Calculated properties

Formula  System  Theory  Result
gas-phase abstraction TS for Sn(CH3)4 + H → Sn(CH2)(CH3)3 + H2  doublet path  ωB97X-D3(BJ)  magnitude of the imaginary frequency 1412 cm-1; total Hirshfeld charge on the first reactant's atoms 0.03 e; net spin population on the first reactant's atoms 0.60
transition state for the insertion reaction VOCl3 + SiCl2 → VO(SiCl3)Cl2 in the gas phase  singlet path  ωB97X-D3(BJ)  magnitude of the imaginary frequency 83 cm-1; total Hirshfeld charge on the first reactant's atoms 0.04 e
gas-phase protonolysis TS for IrCl3 + H2O2 → Ir(OOH)Cl2 + HCl  triplet path  ωB97X-D3(BJ)  magnitude of the imaginary frequency 644 cm-1; total Hirshfeld charge on the first reactant's atoms 0.00 e; net spin population on the first reactant's atoms 1.82